First-principles data

In1 S1 Se1 Y1 (space group P-6m2, No. 187) by r²SCAN+rVV10 => phonon cutoff frequency 289 cm-1, highest zone-center longitudinal optical phonon frequency 289 cm-1, mean vibrational frequency 131 cm-1, Debye temperature θ$_D$ from the average phonon frequency 252 K, largest frequency gap in the phonon band structure 0 cm-1, energy of zero-point lattice vibrations 24.4 meV/atom
Ba3TiNb2O9 (space group P-3m1) by r²SCAN+U (remark: may be too low, without LO-TO splitting) => phonon cutoff frequency 660 cm-1
Al2 S14 Si1 Y6 (space group P3, No. 143) by r2SCAN => phonon cutoff frequency 555 cm-1, highest zone-center longitudinal optical phonon frequency 551 cm-1, mean vibrational frequency 230 cm-1, Debye temperature θ$_D$ from the average phonon frequency 441 K, largest frequency gap in the phonon band structure 39 cm-1, energy of zero-point lattice vibrations 42.8 meV/atom
Nb2 O3 (space group R-3, No. 148) by r2SCAN (remark: may be too low, without LO-TO splitting) => phonon cutoff frequency 723 cm-1